Mo at the coincidence interface of Rh(111) with bcc Ta(110), substituting on the most compressed Rh site, one solute atom per 0.75 nm², matched at 6:5 surface cells, rotated by 19.5°, Ta strained by -0.4% and -2.4% by r²SCAN (remark: not checked against measurements; an idealized interface, with no sites tried inside the Ta) → impurity segregation energy with respect to the substitutional position in bulk Rh (negative = attractive) 0.14 eV
Q³ α-cristobalite SiO$_{2}$(101) surface (4.9 SiOH nm⁻²), band of the Hf-Cl stretch of Cl bonded to Hf (one mode per cell) at the reacting site after the step O-HfCl3* + H → O-HfCl2* + HCl (earlier: HfCl4 binds at O-H and loses Cl as HCl), 1.6 nm² cell by GGA-PBEsol (remark: not checked against measurements; the product may have lower forms; less sure, as it couples to atoms that were held) → I$_{IR}$ per cell (E ⊥ surface) 5.5 km/mol
amorphous oxide with a metal composition of In:Ga:Zn = 2:1:1, O atom (bonded to 3 In and 1 Ga; 3.30 Å from the defect) at an O vacancy holding two H (charge 0; as two H on metals; the missing O was bonded to 1 In, 2 Ga and 1 Zn; nearest metals Ga at 1.7 Å, Zn at 1.8 Å, In at 2.2 Å, Ga at 3.1 Å and In at 3.7 Å) by r²SCAN (remark: not checked against measurements; a learned potential made the glass; with the core hole its sign may differ) → O 1s binding energy shift in the initial-state approximation, relative to the O mean in the pristine film -0.16 eV, initial-state oxygen 1s core-electron binding energy minus that of the same atom without the defect -0.31 eV
Ru(0001) covered by a quarter monolayer of hcp-hollow O in a (2×2) structure, band of the symmetric C-H stretch of CH3 bonded to N (6 modes per cell) at the reacting site after the step Hf(NMe2)4 → Hf(NMe2)3* + NMe2*, 1.0 nm² cell by r²SCAN+rVV10 (remark: such values missed their lab check in r2SCAN+rVV10; the product may have lower forms) → intensity-weighted centroid of the harmonic frequencies 2940 cm^-1, anharmonic wavenumber ν̃_anh (Morse approximation) 2807 cm^-1, harmonic frequency of the deuterated isotopologue (D replacing H) 2112 cm^-1
TiSi2 (Fddd), S migration by the interstitial mechanism, at rest S takes a site of Si and pushes that atom out, with a the shortest axis and c the longest, in the slowest direction, along [100] by PBEsol + harmonic transition-state theory on rescaled r²SCAN geometries and vibrations (remark: not checked against measurements; the lowest interstitial has a host atom off its site, which may take a high barrier to reach; most of the impurity would be trapped at vacancies, so a measured diffusivity would be lower) → log₁₀[D(400 °C)/(m² s⁻¹)] -14.8, log₁₀[D(800 °C)/(m² s⁻¹)] -12.1, log10 of the diffusion pre-exponential factor D$_{0}$ (m²/s) at 400 °C -7.4
bare tetragonal SrTiO3(001), SrO-ended, ordered monolayer of the amine C10H6F17N (R-NH2 → RNH2*, R = 1H,1H,2H,2H-perfluorodecyl) by rev-vdW-DF2 (remark: not checked against measurements; a small difference, which magnifies errors) → incremental reaction energy per added molecule (1.65 → 2.20 nm⁻², negative if exothermic) -1.2 eV, incremental reaction energy per added molecule (2.20 → 3.30 nm⁻², negative if exothermic) -1.0 eV
gas-phase abstraction Cu(hfac)(vtms) + H → Cu(Si(CH2)(CH3)2(CHCH2))(hfac) + H2, hfac: hexafluoroacetylacetonate, vtms: vinyltrimethylsilane, SiC5H12 by ωB97X-D3(BJ) → Hirshfeld atomic charge of copper in product 1 0.54 e, length of the new H-H bond in the second product 0.76 Å, Mayer bond order of the newly formed hydrogen–hydrogen bond in the second product 1.00
HfO2 (Pca21), Si on Hf's site next to interstitial O, charge -1, spin 1/2, about C1 symmetry, nucleus: Si with 6 O at 1.75 to 2.00 Å, part of the defect, 1.76 Å from the atom with the most spin by PBEsol on HSE06 geometries (remark: this charge is never the stable one; the electron may be partly the host's own; the isotropic part lacks core polarization) → Fermi-contact hyperfine coupling a for silicon-29 15.6 MHz, A$_{dip}$(²⁹Si) (A∥ = A$_{iso}$ + 2A_dip) -0.88 MHz
initially bare bixbyite Y$_{2}$O$_{3}$(111) after replacing 6.2 O per nm² with S, 1.94 nm² cell by RPBE//r²SCAN+rVV10 (remark: a rebuilt layer, which a real surface needn't reach) → surface-modification-induced change in vacuum level relative to the electrostatic potential at the slab center 2.01 eV
the gas-phase reaction MoH2Cp2 + HOSiH2OSiH2OH → MoH(OSiH2OSiH2OH)Cp2 + H2, path: direct proton transfer from the second OH; second reactant: a molecular model of a pair of neighbouring silanols; surface modeled: silica by PBE0-D3(BJ)//ωB97X-D3(BJ) (remark: not checked against measurements) → H(TS) − H(separated reactants) at 298 K on the singlet (S = 0) surface 150.9 kJ/mol
4H-SiC, Ca$_{Si}$ center, 4H polytype, charge 0, spin 1, on the quasi-cubic site of Si, about Cs symmetry, nucleus: C with 3 Si at 1.84 to 1.86 Å and 1 Ca at 2.24 Å, with the most spin, mean of 2 alike by DD-PBE0 on HSE06 geometries → A$_{iso}$(¹³C) 25.9 MHz, anisotropic ¹³C HFC A$_{aniso}$ (A∥ = A$_{iso}$ + 2A_aniso) 26.5 MHz, net spin within the atom's Voronoi cell 0.555 electrons
InSb (F-43m) with Hg on 3.12% of the In sites (4.5×10²⁰ cm⁻³), periodic array of neutral dopants, at the undoped r2SCAN+rVV10 lattice, no spin-orbit coupling by r²SCAN (remark: not checked against measurements) → v$_{doped}$/v$_{undoped}$ (band velocity at the Fermi surface, supercell folding corrected) 1, spectral weight of the unfolded band at the Fermi surface 93 %, contribution of mercury orbitals to the band on the Fermi surface (FS) 2.4 %, band weight on replaced host atom (undoped, at FS) 0.7 %
Zn-site-doped ZnO (P63mc, [Bi]/([Bi]+[Zn]) = 6.25%, N_Bi = 2.6×10²¹ cm⁻³), periodic array of neutral dopants, at the undoped r2SCAN lattice, no spin-orbit coupling by HSE06 on r²SCAN geometries (remark: this method missed its lab check) → Burstein–Moss shift of the undoped host at the same electron concentration in the rigid-band approximation 1.999 eV, rigid-band electron optical effective mass of the undoped host at equal carrier density 0.550 mₑ, unscreened ħω_p (undoped host, rigid bands, same electron concentration) 2.57 eV
Ir(111)-(2×2) with 0.25 ML of O in fcc sites, C atom (bonded to H and 2 C, and to O of the surface) of intact adsorbed CpH, coverage 0.98 per nm² by r²SCAN ΔSCF on r²SCAN+rVV10 geometries (remark: not checked against measurements; a bond of the surface opens) → core-level C 1s binding-energy shift (relative to C bonded to H and 2 C in gaseous CpH, 1.35 and 1.50 Å from its heavy neighbours, after adding the adsorbate-free surface's work function) 1.03 eV, initial-state part of the C 1s shift (relative to C bonded to H and 2 C in gaseous CpH, 1.35 and 1.50 Å from its heavy neighbours, after adding the adsorbate-free surface's work function) 3.10 eV, final-state (screening) part of the C 1s shift (relative to C bonded to H and 2 C in gaseous CpH, 1.35 and 1.50 Å from its heavy neighbours, after adding the adsorbate-free surface's work function) -2.07 eV
amorphous oxide of In and Zn in the atomic ratio 5:1, O atom (of a hydroxyl; neighbours In at 2.23 Å (which has 6 O), In at 2.26 Å (5 O), In at 2.28 Å (5 O); H at 0.984 Å; 0.98 Å from the defect) at interstitial H (charge +1; as a hydroxyl; nearest metals In at 2.4 Å, In at 2.6 Å, Zn at 2.8 Å, In at 2.8 Å and In at 2.8 Å) by r²SCAN (remark: such values missed their lab check; a learned potential made the glass) → ¹⁷O quadrupole coupling constant (C_Q) -5.11 MHz, quadrupole asymmetry parameter η 0.45
reaction H2* + Cl* → HCl* + H* on Al-terminated Al3Ta(110) precovered with 8.6 Cl per nm², 1.4 nm² cell by r²SCAN+rVV10//rev-vdW-DF2 (remark: not checked against measurements; the surface itself rearranges; an adsorbed state may be short-lived; the layer rearranges into a lower form than its reference; the layer has a lower arrangement that the search missed; may include a further rebuilding of the surface) → reaction energy for separately adsorbed reactants and products 0.04 eV
stibnite Sb$_{2}$S$_{3}$, Cr$_{Sb}$ center, on the 4c site with 5 S neighbours at a mean 2.70 Å, with the pure elements as reservoirs by HSE (remark: a hybrid suits this metal reservoir poorly; not checked against measurements) → ΔH$_{f}$ (E$_{F}$ = E$_{VBM}$ + E$_{g}$/2) -1.40 eV, preferred defect charge q with the electron chemical potential at mid-gap 0.00 e, E$_{form}$ at the VBM (q = 0) -1.40 eV, E$_{form}$ at the VBM (q = -1) -0.32 eV, E$_{form}$ at the VBM (q = -2) 1.01 eV, E$_{form}$ at the VBM (q = -3) 2.84 eV
GaAs, Zn$_{Ga}$-O$_{As}$, charge 0, atom: O with 3 Ga at 2.02 Å, part of the defect by r²SCAN → ground-state Bader charge of O -1.17 e
Si(111) surface, reconstructed (2×2) with adatoms and rest atoms and initially bare, after adsorbing 3.9 HBr per square nanometre, 1.53 nm² cell by r²SCAN+rVV10 (remark: a rebuilt layer, which a real surface needn't reach) → number of broken back bonds per cell 9
reactant complex (RC) for the ligand-exchange reaction HfH(CH$_{3}$O)$_{3}$ + BH$_{3}$ → HfH$_{2}$(CH$_{3}$O)$_{2}$ + BH$_{2}$OCH$_{3}$ in the gas phase, singlet by ωB97X-D3(BJ) → S − S(separated reactants) at 298 K and 1 bar -153.9 J/(mol K), hafnium–boron interatomic distance for the additional bond joining the reactants 2.34 Å, Mayer bond order for the additional inter-reactant Hf-B bond 0.50, hafnium–hydrogen interatomic distance for the additional bond joining the reactants 2.19 Å, Mayer bond order for the additional inter-reactant Hf-H bond 0.23, hydrogen–boron interatomic distance for the additional bond joining the reactants 1.25 Å
A-type La$_{2}$O$_{3}$, Sc$_{La}$ center, charge +1, spin 1/2, about Cs symmetry, nucleus: La with 7 O at 2.33 to 2.71 Å, 5.25 Å from the atom with the most spin, mean of 2 alike by PBEsol on HSE06 geometries → net spin within the atom's Voronoi cell 0.001 electrons
(0001)-oriented α-Al$_{2}$O$_{3}$ with a hydroxylated surface (15.3 bridging OH sites/nm²), band of the O-H stretch of OH bonded to two Al (the higher in wavenumber of 2 such; 3 modes per cell) at the reacting site before the step O-H* + Si(nPr)Cl3 → O-Si(nPr)Cl2* + HCl, 1.4 nm² cell by r²SCAN+rVV10 (remark: not checked against measurements) → I$_{IR}$ per cell (E ⊥ surface) 36 km/mol
zinc-blende ZnS (F-43m), V$_{Zn}$-Ag$_{Zn}$, in its lowest form at each charge by HSEsol (remark: the pair may not be bound; not checked against measurements) → (2−/3−) triple acceptor level above the valence band 1.85 eV, pressure coefficient of ε(-2/-3) − E$_{V}$ 8 meV/GPa, pressure coefficient of the (-2/-3) transition level relative to the conduction band, as depth below the CBM 50 meV/GPa
pristine molybdenum (110) surface, one impact of a neutral 50 eV Ar atom, incident along the normal, aimed at a point 0.1 Å from the highest Mo atom, on a line that passes 0.10 Å from Mo at the top and 1.47 Å from Mo 2.1 Å below the top, slab at 0 K by r²SCAN+rVV10 on r²SCAN geometries (remark: not checked against measurements; not converged with the k-mesh; one trajectory, not a mean) → energy of the relaxed post-impact slab and all outgoing species at rest, relative to the initial slab plus the isolated projectile 3.07 eV